First-principles data

clean (111) surface of iridium, surface Ir atom (bonded to 9 Ir, and to Mo of the adsorbate; 0.1 Å above the adsorbate-free surface's top heavy atom) beside reacted MoOCl4 (split into Cl3MoO (on Ir) and Cl (on Ir)), θ = 0.98 nm⁻² | PBEsol ΔSCF on r2SCAN+rVV10 geometries (remark: its lab check passed, but had no case like this; other products may be lower) | Ir 4f7/2 binding energy (referenced to the Fermi level, calibrated to one measured line): 60.67 eV | XPS chemical shift of Ir 4f7/2 from the substrate component: -0.14 eV
khatyrkite (copper dialuminide), Al-on-Cu antisite | RPBE (remark: not checked against measurements) | lowest principal elastic dipole moment (positive sign: defect expands the lattice): 4.1 eV | intermediate eigenvalue of the elastic dipole tensor (positive for lattice expansion): 4.1 eV | maximum eigenvalue of the elastic dipole tensor Pij (positive = expansive): 4.9 eV
silicon–manganese neutral-atom pair in isolation, lowest state found, referenced to the free atoms | scalar-relativistic ωB97M-V (remark: not checked against measurements) | interaction energy ΔE_int at 1 Å: 60.87 eV | interaction energy ΔE_int at 1.1 Å: 38.12 eV | interaction energy ΔE_int at 1.2 Å: 24.52 eV | interaction energy ΔE_int at 1.3 Å: 15.62 eV | interaction energy ΔE_int at 1.4 Å: 9.850 eV | interaction energy ΔE_int at 1.5 Å: 6.064 eV
cleavage of adsorbed CH₃C(CH₂)CH₂ into a surface-bound trimethylenemethane ligand and one hydrogen adatom on Mo(111), tmm: trimethylenemethane | harmonic transition-state theory on rev-vdW-DF2 (remark: this method missed its lab check on barriers) | log10 k_fwd (s⁻¹) at 200 °C: 10.1 | log10 k_fwd (s⁻¹) at 300 °C: 10.5 | log10 k_fwd (s⁻¹) at 400 °C: 10.8 | log10 of the site-normalized backward rate constant in s⁻¹ at unit coverages, 300 °C: 5.8
wurtzite Al0.75Sc0.25N with Mg on 2.08% of the cation sites and Hf on 2.08% of the cation sites, stress-free, one quasi-random Al34Sc12HfMgN48 cell | PBEsol (remark: not checked against measurements) | a: 3.241 Å | c: 5.000 Å
V_O + 2 F near the a-Al₂O₃/a-InGaZn₄O₇ interface, 1.9 Å from interface 1 on the amorphous Al₂O₃ side | TASK (remark: one site in one model; one charge is only metastable; the glass itself may hold the carrier; the same calculation in HSE06 missed its lab check) | (+2/+1) charge transition level above the a-InGaZn₄O₇ VBM: -0.80 eV | (+1/0) charge transition level above the a-InGaZn₄O₇ VBM: -0.37 eV
tungsten (W) (space group Im3̄m, no. 229), W-site Ca at the energy barrier top for 1/2[11̄1] shear on (110) | RPBE on r2SCAN geometries (remark: not checked against measurements; the reference site may not be converged) | segregation energy at the site closest to the fault plane (negative = bound): -0.726 eV
iodine transfer from adsorbed SiI₃ to the Si-terminated TiSi(210) surface (b < c < a setting) to form adsorbed SiI₂ | rev-vdW-DF2 (remark: this method missed its lab check; an adsorbate has partly split; further bonds break past the saddle) | forward activation barrier from the adsorbed reactant: 0.05 eV
homogeneous gas reaction in which MoCl₅ and Zn(C₂H₅)₂ swap ligands to yield Mo(C₂H₅)Cl₄ and Zn(C₂H₅)Cl | ωB97M-V//ωB97X-D3(BJ) (remark: not checked against measurements) | ΔH‡(298 K) relative to separated reactants on the doublet surface: -22.6 kJ/mol
4H-silicon carbide (space group P6₃mc, no. 186), Mo at an interstitial site, spin-polarized, total moment 3 μB at charge state +3 and 2 μB at charge state +2 | DD-r2SCAN (remark: the spin is unsure) | configuration-coordinate difference ΔQ between the q = +3 and q = +2 equilibrium geometries: 0.95 amu^½ Å | peak atomic displacement for the +3/+2 charge-state pair: 0.07 Å
the reaction CH3OH* → CH2OH* + H* on Ru(10-15) precovered with 1.8 PhEt per nm², 1.69 nm² cell, PhEt: ethylbenzene | harmonic transition-state theory on optB88-vdW//rev-vdW-DF2 (remark: the same calculation in rev-vdW-DF2 missed its lab check on clean surfaces' barriers) | log10 k_fwd (s⁻¹) at 200 °C: 7.1 | log10 k_fwd (s⁻¹) at 300 °C: 8.0 | log10 k_fwd (s⁻¹) at 400 °C: 8.6 | log10 of the site-normalized backward rate constant in s⁻¹ at unit coverages, 300 °C: 4.8
molybdenum disilicide (MoSi₂) (space group I4/mmm, no. 139), freestanding 1.17 nm thick membrane with (001) surface orientation, made, atomic layers: 9, termination: Si on Mo (both surfaces), as-cut outer layer spacing: 1.29 Å, adsorbate: H (ordered, top surface), coverage: 9.7 atoms/nm², temperature: 300 K, current direction: [010] | PBEsol on rescaled r2SCAN geometries (remark: not checked against measurements) | ballistic Landauer conductance per unit width at μ − EF = -0.2 eV: 5.44 G₀/nm | ballistic Landauer conductance per unit width at μ − EF = -0.1 eV: 5.43 G₀/nm | ballistic Landauer conductance per unit width at μ − EF = +0.1 eV: 5.76 G₀/nm | ballistic Landauer conductance per unit width at μ − EF = +0.2 eV: 5.57 G₀/nm
amorphous Si₃N₄, surface groups: 4.3 NH₂/nm² + 4.3 NH/nm², reaction N-H* + HfCl4 → N-HfCl3* + HCl at a full inhibitor layer of trichloro(propyl)silane (bound by Si(nPr)Cl3 + H* → SiC3H7Cl2* + HCl; 2.6 per nm²), less one molecule per cell,, slab cell with a surface area of 1.16 nm² | optB88-vdW//r2SCAN+rVV10 (remark: not checked against measurements; an unconfirmed saddle; its edge-sharing tetrahedra may be unusually reactive; one patch of a glass that a learned potential made; the slab has a lower form) | transition-state energy relative to the separated reactants: 0.96 eV | activation barrier relative to the adsorbed state: 1.61 eV | shift of the transition-state energy by the inhibitor, inhibited less uninhibited surface, each at its best site: 2.18 eV
amorphous SiO2 with 4.1 OH per nm², band of the antisymmetric Si-Cl stretch of Cl bonded to Si (3 modes per cell) at the reacting site after the step O-H* + Si2Cl6 → O-Si(SiCl3)Cl2* + HCl (SiCl3 = trichlorosilyl), 1.5 nm² cell | rev-vdW-DF2 (remark: one small patch, and a learned potential made the glass; the product may have lower forms) | mean bond length ⟨r⟩ of the stretching bonds: 2.051 Å
reaction SiH₃N(CH₃)₂* → N(CH₃)₂* + SiH₃* on Si-terminated PtSi(011) (axes b < a < c) | rev-vdW-DF2 (remark: this method missed its lab check) | forward activation barrier from the adsorbed reactant: 0.46 eV | Ea,app (from the gas-phase reactant): -0.93 eV
gas-phase reaction Te(NEt2)2 → Te(NEt2) + NEt2 | PBE0-D3(BJ) | r(Te-N), leaving ligand, reactant geometry: 2.024 Å | overall Wiberg-Mayer bond order between the leaving ligand and the rest of the complex: 0.87 | relaxed bond force constant k_relaxed for the bond that dissociates: 229 N/m | q_Bader(leaving ligand) in the reactant: -0.45 e | electronic dissociation energy to frozen fragments: 200 kJ/mol
H interstitial near the Si(111) interface with SiO₂, distance to interface 2 = 0.1 Å, in a-SiO₂, CN(Si) = 2 at q = +1, CN(Si) = 1 at q = -1 | HSE06 (remark: one site in one model; a metastable level; this method missed its lab check) | (0/-1) charge transition level above the a-SiO₂ VBM: 4.50 eV | (0/-1) charge transition level below the CBM of amorphous SiO₂: 2.97 eV
interstitial F in a stack of orthorhombic Hf0.5Zr0.5O2 between W(001) electrodes with 6.0 more O per nm², 2.5 Å from the outermost atomic plane of the electrode at interface 1, 7.5×10¹³ cm⁻² | HSE06 (remark: one site in one model; the defect moves or rebonds away from this site; includes a wider rearrangement of the stack; only its sign was checked against measurements) | Δφbn (positive if EWF rises): 0.21 eV
2×1-reconstructed Si(001) with rebonded SB steps, otherwise H-terminated, reaction GaCl3(g) → GaCl2* + Cl* (dissociative adsorption) at the two atoms of the upper terrace's last dimer (bare Si and bare Si), lateral cell area of 4.73 nm² | r2SCAN+rVV10 | ZPE contribution to the adsorption energy of the precursor state before reaction: 0.02 eV | zero-point energy correction to the reaction energy from the separated reactants to the product: 0.03 eV
tungsten disilicide (WSi₂) (space group I4/mmm, no. 139), Pt incorporated on the Si sublattice | RPBE (remark: not checked against measurements) | E_f − E_f,min for Pt sites, W-rich limit bounded by zero native defect formation energy: 0.00 eV | E_f − E_f,min for Pt sites, Si-rich limit bounded by zero native defect formation energy: 3.59 eV | relative formation energy of Pt (most stable site = 0) at chemical potentials midway between the two limits: 0.00 eV
SiO2 on the polar faces of 4H-SiC, Si atom (bonded to 4 O at 1.56 to 1.76 Å; 0.0 Å from the defect's centre; 4.3 Å into the amorphous SiO2 from the interface at the Si face (0001) of 4H-SiC) at a Si dangling bond (backed by three O) (charge +1; 4.3 Å into the amorphous SiO2 from the interface at the Si face (0001) of 4H-SiC) in a stack | HSE06 ΔSCF (remark: atoms' shifts narrowly missed their lab check; one small model of the interface; the frozen core made Si's shifts 12% too large in test molecules; includes this model's interface dipole) | Si 2p core-level shift (CLS) referenced to the average binding energy inside the 4H-SiC with the defect absent: 4.19 eV
gaseous (1,3-cyclohexadiene)(methylcyclopentadienyl)iridium (Ir(MeCp)(chd)), C atom (bonded to 3 C and Ir), isolated-molecule calculation | HSE06 ΔSCF on r2SCAN+rVV10 geometries (remark: its lab check passed, but lacked some of these elements) | C 1s BE (vs. E_vac, one-point calibration to experiment): 290.52 eV | carbon 1s core-electron binding energy shift (ΔCEBE) from C bonded to 4 H in gaseous CH₄: -0.33 eV
a shorted capacitor of tetragonal (P4mm) BaTiO3 (001) between SrO-ended SrRuO3(001) electrodes, 13 cation planes thick, ending in TiO2, cubic perovskite SrRuO3 strained to fit the film, abrupt single-domain model | RPBE on r2SCAN+rVV10 geometries (remark: the same calculation in HSE06 missed its lab check) | conduction-band offset from the electrode Fermi level (P away from the interface): 0.82 eV | Schottky barrier for electrons ΦBn (P toward the contact): 0.32 eV | hole injection barrier at the electrode from which the polarization points away: 1.06 eV | Φp (P pointing toward the interface): 1.56 eV
ordered Hf₀.₅Zr₀.₅O₂ (space group Pc, no. 7), Sb incorporated on the Hf sublattice, defect with net charge +1 in the polar orthorhombic polymorph, (001) planes occupied alternately by hafnium and zirconium | r2SCAN (remark: such values missed their lab check, which had only other elements; the frozen core may make Hf's shifts 10 to 20% too large) | Hf 4f initial-state CLS (binding-energy scale, perfect-crystal reference) of one atom at a distance of 3.5 Å from the defect centre: 0.19 eV
Nb6Zn7 (space group R-3m) | RPBE//rev-vdW-DF2 (remark: not checked against measurements) | formation energy from the elements: -0.1 eV atom⁻¹
dangling bond on an As atom bonded to one Al, one Ga and one In, near the interface of Al₂O₃ with As-terminated In₀.₅Ga₀.₅As(001), 1.0 Å into the In0.5Ga0.5As from interface 2, the lower As-terminated (001) face of In0.5Ga0.5As against Al2O3, total charge 0, reaction: As-H + H2O → As-OH + H2 | HSE06 (remark: one path at one site in one model; an end point may not be fully relaxed; more than one step, with one saddle converged; not checked against measurements) | energy at the top of the reaction barrier, taking the isolated uncharged passivated site plus H₂O in vacuum as zero: 1.24 eV
gallium nitride (GaN) (space group P6₃mc, no. 186), periodically ordered alloy containing 1 Cd_Ga per 8 Ga lattice sites, B4 parent lattice, cell formula Ga₇CdN₈, cell symmetry P3m1, total charge 0 | RPBE | average lattice parameter a referred to the host unit cell: 3.284 Å | average c-axis length normalized to the host unit cell: 5.397 Å
the reaction CHC* → CH* + C* on Al-terminated Al3Ta(110) | RPBE//rev-vdW-DF2 (remark: not checked against measurements) | energy of reaction with all species adsorbed separately: 0.92 eV
Zr5Al4 (space group P63/mcm) | optB88-vdW//rev-vdW-DF2 | enthalpy of formation at 298 K (harmonic approximation): -0.424 eV atom⁻¹
amorphous In-Zn oxide (In:Zn = 1:1), In atom (neighbours O at 2.08, 2.14, 2.16, 2.17 and 2.19 Å; H at 2.43 Å; nearest metal Zn at 3.05 Å; 2.43 Å from the defect) at interstitial H (charge 0; as H on metal; nearest metals Zn at 1.7 Å, Zn at 1.8 Å, In at 2.4 Å, Zn at 3.2 Å and In at 3.3 Å) | LAK on r2SCAN geometries (remark: a learned potential made the glass; the structure isn't a minimum in HSE06; the isotropic part lacks core polarization; this form is never the stable one in HSE06) | ¹¹⁵In Fermi contact hyperfine coupling: -40.4 MHz | ¹¹⁵In hyperfine coupling tensor principal component (smallest in magnitude): -37.9 MHz | ¹¹⁵In A-tensor principal value (middle by absolute value): -40.9 MHz | largest-magnitude eigenvalue of the In-115 hyperfine matrix: -42.4 MHz
Ni₂Al₃ (space group P3̄m1, no. 164), Ni vacancy | PBEsol + dilute-defect thermodynamics (remark: not checked against measurements) | E_f,eff (low T, stoichiometric composition): 0.68 eV
indium–barium neutral-atom pair in isolation, lowest state identified, negative values mean the barium end is negative | scalar-relativistic r2SCAN | dipole moment at R = 1.4 Å: 6.92 D | dipole moment at R = 1.5 Å: 7.23 D | dipole moment at R = 1.6 Å: 7.37 D | dipole moment at R = 1.8 Å: 7.43 D | dipole moment at R = 2 Å: 7.46 D | dipole moment at R = 2.2 Å: 7.60 D